First-principles data

HfTa2NbC4 (R3m), (11-20) surface, 7.9 Å film / GGA-PBEsol / E_surf 3.6 J/m2